DFT results

We ran HSE06 ΔSCF on r2SCAN geometries on an O atom (neighbours In at 2.09 Å (which has 6 O), In at 2.09 Å (6 O), In at 2.16 Å (6 O)) in a-InGaZnO4 (low density, 5.53 g/cc) (quenched sample no. 3, free of defects) (remark: not checked against measurements; a learned potential made the glass) and found that its XPS chemical shift ΔEb of the O 1s level relative to its mean in the defect-free film is -0.67 eV.